Calculated properties

rock-salt LaAs (space group Fm-3m), electrons
functional: r2SCAN + spin-orbit coupling
remark: The undoped crystal's own electrons and holes change the coefficient by 10 μV/K or more up to 10¹⁹ per cm³ at 300 K, up to 10²⁰ at 600 K and up to 10²⁰ at 900 K, and the second set's often at heavier doping and lower temperature too. Those values hang on the overlap, and on giving electrons and holes the same relaxation time. r2SCAN can close a real gap. HSE06 gives these bands no gap
S (300 K, doping 1e+18 cm⁻³): -63 μV K⁻¹
S (300 K, doping 1e+19 cm⁻³): -85 μV K⁻¹
S (300 K, doping 1e+20 cm⁻³): -69 μV K⁻¹
S (300 K, doping 1e+21 cm⁻³): -22 μV K⁻¹